CH3O* → HCHO* + H* on Ir(211) by harmonic transition-state theory on RPBE//rev-vdW-DF2 -> log10 of the forward rate constant in s⁻¹ (200 °C) 9.3, log10 of the forward rate constant in s⁻¹ (300 °C) 9.9, log10 of the forward rate constant in s⁻¹ (400 °C) 10.3, log10 of the backward rate constant in s⁻¹ (300 °C, per site at unit coverages) 5.1
the reaction RuF* + H* → Ru* + HF* on Ru/Si-terminated CsCl-type RuSi(110) by harmonic transition-state theory on r2SCAN+rVV10//rev-vdW-DF2 (remark: the same calculation in rev-vdW-DF2 missed its lab check on barriers; the saddle is only one stage's, and another may be higher; DFT didn't follow the whole path) -> log10 of the forward rate constant in s⁻¹ (200 °C, per site at unit coverages) 3.4, log10 of the forward rate constant in s⁻¹ (300 °C, per site at unit coverages) 5.4, log10 of the forward rate constant in s⁻¹ (400 °C, per site at unit coverages) 6.7, log10 of the backward rate constant in s⁻¹ (300 °C, per site at unit coverages) 12.7
elementary step AlI3* + * → AlI2* + I* on θ-CuAl2(001) with Al termination by harmonic transition-state theory on optB88-vdW//rev-vdW-DF2 (remark: the same calculation in rev-vdW-DF2 missed its lab check on barriers; an earlier saddle may be higher; no saddle was found on the path) -> log10 of the forward rate constant in s⁻¹ (200 °C) 12.2, log10 of the forward rate constant in s⁻¹ (300 °C) 12.5, log10 of the forward rate constant in s⁻¹ (400 °C) 12.8, log10 of the backward rate constant in s⁻¹ (300 °C, per site at unit coverages) 11.5, log10 of the reaction probability per collision from the gas (300 °C) 0.0
the reaction cyclo[C(CH2CH3)(SiH3)CHCHCHCH]* → cyclo[C(CH2CH3)(SiH2)CHCHCHCH]* + H* on Ni/Si-terminated NiSi(010) (axes b < a < c) by harmonic transition-state theory on r2SCAN+rVV10//rev-vdW-DF2 (remark: the same calculation in rev-vdW-DF2 missed its lab check on barriers) -> log10 of the forward rate constant in s⁻¹ (200 °C) 12.4, log10 of the forward rate constant in s⁻¹ (300 °C) 12.5, log10 of the forward rate constant in s⁻¹ (400 °C) 12.6, log10 of the backward rate constant in s⁻¹ (300 °C, per site at unit coverages) 7.6, log10 of the reaction probability per collision from the gas (300 °C) 0.0
the reaction SiHI* → SiH* + I* on Si-terminated PtSi(011) (axes b < a < c) by harmonic transition-state theory on RPBE//rev-vdW-DF2 -> log10 of the forward rate constant in s⁻¹ (200 °C) 10.5, log10 of the forward rate constant in s⁻¹ (300 °C) 10.9, log10 of the forward rate constant in s⁻¹ (400 °C) 11.2, log10 of the backward rate constant in s⁻¹ (300 °C, per site at unit coverages) 7.4
surface reaction Ti(NH3)I3_ads → Ti(NH2)I3_ads + H_ads on TiN(100), N/Ti termination by harmonic transition-state theory on r2SCAN+rVV10//rev-vdW-DF2 (remark: the same calculation in rev-vdW-DF2 missed its lab check on barriers) -> log10 of the forward rate constant in s⁻¹ (200 °C) 8.1, log10 of the forward rate constant in s⁻¹ (300 °C) 8.8, log10 of the forward rate constant in s⁻¹ (400 °C) 9.3, log10 of the backward rate constant in s⁻¹ (300 °C, per site at unit coverages) 2.8
the reaction CH3N(CH3)CH2CN(CH3)CH3* + O* → CH3N(CH2)CH2CN(CH3)CH3* + OH* on Ni(111) by harmonic transition-state theory on rev-vdW-DF2 (remark: this method missed its lab check on barriers; close to its periodic image, so may depend on the cell's size) -> log10 of the forward rate constant in s⁻¹ (200 °C, per site at unit coverages) -0.2, log10 of the forward rate constant in s⁻¹ (300 °C, per site at unit coverages) 2.1, log10 of the forward rate constant in s⁻¹ (400 °C, per site at unit coverages) 3.7, log10 of the backward rate constant in s⁻¹ (300 °C, per site at unit coverages) 2.6
the reaction MoO2F* → MoO2* + F* on Mo(110) precovered with 16.9 Si per nm², 1.12 nm² cell by harmonic transition-state theory on r2SCAN+rVV10//rev-vdW-DF2 (remark: the same calculation in rev-vdW-DF2 missed its lab check on clean surfaces' barriers; the surface itself rearranges; the layer rearranges into a higher form than its reference, and a lower one may exist; an adsorbed state may be short-lived; the barrier may be too high, as the path starts above the reactants' lowest state) -> log10 of the forward rate constant in s⁻¹ (200 °C) 3.8, log10 of the forward rate constant in s⁻¹ (300 °C) 5.4, log10 of the forward rate constant in s⁻¹ (400 °C) 6.6
the reaction CoCp(CO)* → Co(Cp)* + CO* on Co/Si-terminated CoSi(100) by harmonic transition-state theory on optB88-vdW//rev-vdW-DF2 (remark: the same calculation in rev-vdW-DF2 missed its lab check on barriers) -> log10 of the forward rate constant in s⁻¹ (200 °C) 10.7, log10 of the forward rate constant in s⁻¹ (300 °C) 11.0, log10 of the forward rate constant in s⁻¹ (400 °C) 11.2, log10 of the backward rate constant in s⁻¹ (300 °C, per site at unit coverages) 4.6
CHNH* → CNH* + H* on Ru(10-11) by harmonic transition-state theory on RPBE//rev-vdW-DF2 -> log10 of the forward rate constant in s⁻¹ (200 °C) 6.4, log10 of the forward rate constant in s⁻¹ (300 °C) 7.7, log10 of the forward rate constant in s⁻¹ (400 °C) 8.6, log10 of the backward rate constant in s⁻¹ (300 °C, per site at unit coverages) 6.0
surface reaction Al(CH3CH(CH2)CH3)2Cl(ads) → Al(CH3CH(CH2)CH3)Cl(ads) + CH3CH(CH2)CH3(ads) on RhAl(110) with mixed Al/Rh termination by harmonic transition-state theory on RPBE//rev-vdW-DF2 (remark: an adsorbate has partly split) -> log10 of the forward rate constant in s⁻¹ (200 °C) 9.6, log10 of the forward rate constant in s⁻¹ (300 °C) 10.2, log10 of the forward rate constant in s⁻¹ (400 °C) 10.6
SiCl* + H* → HCl* + Si* step on the Si-terminated (10-12) facet of NbSi2 by harmonic transition-state theory on rev-vdW-DF2 (remark: this method missed its lab check on barriers) -> log10 of the forward rate constant in s⁻¹ (200 °C, per site at unit coverages) -6.4, log10 of the forward rate constant in s⁻¹ (300 °C, per site at unit coverages) -2.9, log10 of the forward rate constant in s⁻¹ (400 °C, per site at unit coverages) -0.5, log10 of the backward rate constant in s⁻¹ (300 °C, per site at unit coverages) 9.4
surface reaction HCHO_ads → HCO_ads + H_ads on NiAl(110), Al/Ni termination by harmonic transition-state theory on RPBE//rev-vdW-DF2 -> log10 of the forward rate constant in s⁻¹ (200 °C) 7.2, log10 of the forward rate constant in s⁻¹ (300 °C) 8.3, log10 of the forward rate constant in s⁻¹ (400 °C) 9.1, log10 of the backward rate constant in s⁻¹ (300 °C, per site at unit coverages) 7.9, log10 of the reaction probability per collision from the gas (300 °C) -6.0
reaction CH3N(CH2)CH3* → N(CH3)2* + CH2* on Al-terminated γ-TiAl(110) by harmonic transition-state theory on RPBE//rev-vdW-DF2 -> log10 of the forward rate constant in s⁻¹ (200 °C) 4.9, log10 of the forward rate constant in s⁻¹ (300 °C) 6.4, log10 of the forward rate constant in s⁻¹ (400 °C) 7.5, log10 of the backward rate constant in s⁻¹ (300 °C, per site at unit coverages) 0.6
bond cleavage in MoI2* yielding MoI* and I* on the Mo/N-terminated (001) facet of β-phase Mo2N by harmonic transition-state theory on r2SCAN+rVV10//rev-vdW-DF2 (remark: the same calculation in rev-vdW-DF2 missed its lab check on barriers; the program warned about an electronic state) -> log10 of the forward rate constant in s⁻¹ (200 °C) 11.3, log10 of the forward rate constant in s⁻¹ (300 °C) 11.5, log10 of the forward rate constant in s⁻¹ (400 °C) 11.6
reaction HMe-amd* → Me-amd* + H* on Si-terminated IrSi(011) (axes b < a < c), HMe-amd: N,N'-dimethylacetamidine, Me-amd: N,N'-dimethylacetamidinate by harmonic transition-state theory on rev-vdW-DF2 (remark: this method missed its lab check on barriers) -> log10 of the forward rate constant in s⁻¹ (200 °C) 7.0, log10 of the forward rate constant in s⁻¹ (300 °C) 8.1, log10 of the forward rate constant in s⁻¹ (400 °C) 8.9, log10 of the backward rate constant in s⁻¹ (300 °C, per site at unit coverages) 5.8, log10 of the reaction probability per collision from the gas (300 °C) 0.0
reaction Al(C2H5)2(Cp)* → Al(C2H5)(Cp)* + C2H5* on Al/Ir-terminated IrAl(110) by harmonic transition-state theory on RPBE//rev-vdW-DF2 -> log10 of the forward rate constant in s⁻¹ (200 °C) 9.5, log10 of the forward rate constant in s⁻¹ (300 °C) 10.2, log10 of the forward rate constant in s⁻¹ (400 °C) 10.7, log10 of the backward rate constant in s⁻¹ (300 °C, per site at unit coverages) 4.7, log10 of the reaction probability per collision from the gas (300 °C) -1.3
elementary step CH3CHC(O)CHCHC* + O* → CH2CHC(O)CHCHC* + OH* on Rh(211) by harmonic transition-state theory on r2SCAN+rVV10//rev-vdW-DF2 (remark: the same calculation in rev-vdW-DF2 missed its lab check on barriers; the slab's lower magnetic state isn't used) -> log10 of the forward rate constant in s⁻¹ (200 °C, per site at unit coverages) 0.1, log10 of the forward rate constant in s⁻¹ (300 °C, per site at unit coverages) 2.2, log10 of the forward rate constant in s⁻¹ (400 °C, per site at unit coverages) 3.7, log10 of the backward rate constant in s⁻¹ (300 °C, per site at unit coverages) -2.4
reaction ScCp2Cl* → ScCpCl* + (Cp)* on Al/Sc-terminated Al3Sc(111) by harmonic transition-state theory on RPBE//rev-vdW-DF2 (remark: DFT didn't follow the whole path) -> log10 of the forward rate constant in s⁻¹ (200 °C) 5.8, log10 of the forward rate constant in s⁻¹ (300 °C) 7.0, log10 of the forward rate constant in s⁻¹ (400 °C) 7.8, log10 of the backward rate constant in s⁻¹ (300 °C, per site at unit coverages) 1.5, log10 of the reaction probability per collision from the gas (300 °C) -9.7
the reaction Mo((CH3)3CN)* → Mo* + (CH3)3CN* on Si-terminated tetragonal MoSi2(112) by harmonic transition-state theory on rev-vdW-DF2 (remark: this method missed its lab check on barriers; a much lower path may exist) -> log10 of the forward rate constant in s⁻¹ (200 °C) -4.6, log10 of the forward rate constant in s⁻¹ (300 °C) -1.6, log10 of the forward rate constant in s⁻¹ (400 °C) 0.5, log10 of the backward rate constant in s⁻¹ (300 °C, per site at unit coverages) 1.5
reaction cyclo[C(CH3)(SiI)CHCHCHCH]* → (MeCp)* + SiI* on Si-terminated ZrSi2(021) (axes c < a < b) by harmonic transition-state theory on optB88-vdW//rev-vdW-DF2 (remark: the same calculation in rev-vdW-DF2 missed its lab check on barriers) -> log10 of the forward rate constant in s⁻¹ (200 °C) 12.2, log10 of the forward rate constant in s⁻¹ (300 °C) 12.6, log10 of the forward rate constant in s⁻¹ (400 °C) 12.8, log10 of the backward rate constant in s⁻¹ (300 °C, per site at unit coverages) 4.4
dissociation of adsorbed cyclo[CH(O)CH2CHCHCHCH2CH2CH] into cyclo[CH(O)CH2CHCHCHCHCH2CH]* and H* on Cu(111) by harmonic transition-state theory on optB88-vdW//rev-vdW-DF2 (remark: the same calculation in rev-vdW-DF2 missed its lab check on barriers) -> log10 of the forward rate constant in s⁻¹ (200 °C) 6.4, log10 of the forward rate constant in s⁻¹ (300 °C) 7.6, log10 of the forward rate constant in s⁻¹ (400 °C) 8.5, log10 of the backward rate constant in s⁻¹ (300 °C, per site at unit coverages) 7.8
Ta(NH2)(HI)I3* → Ta(NH2)I3* + HI* on the N-terminated ε-TaN(10-11) surface by harmonic transition-state theory on RPBE//rev-vdW-DF2 (remark: further bonds break past the saddle) -> log10 of the forward rate constant in s⁻¹ (200 °C) 13.0, log10 of the forward rate constant in s⁻¹ (300 °C) 13.1, log10 of the forward rate constant in s⁻¹ (400 °C) 13.1, log10 of the backward rate constant in s⁻¹ (300 °C, per site at unit coverages) 5.2
the reaction CH3NH2* → CH3NH* + H* on Sc/Si-terminated ScSi(010) (axes c < a < b) by harmonic transition-state theory on r2SCAN+rVV10//rev-vdW-DF2 (remark: the same calculation in rev-vdW-DF2 missed its lab check on barriers; the program warned about an electronic state) -> log10 of the forward rate constant in s⁻¹ (200 °C) 3.3, log10 of the forward rate constant in s⁻¹ (300 °C) 4.8, log10 of the forward rate constant in s⁻¹ (400 °C) 5.9